Simulation summary

We ran PBEsol on r2SCAN geometries on dissolved W in ZrN (Fm-3m) (rich limits set by the pure elements or spontaneous vacancies, ignoring other compounds) (remark: the same calculation in r2SCAN missed its lab check) and found that its Zr-rich equilibrium activation enthalpy of diffusion via V_Zr, with its most stable site as the zero of energy is 6.90 eV and its equilibrium Ea for Zr-vacancy-assisted diffusion from the ground-state site, N-rich is 3.93 eV.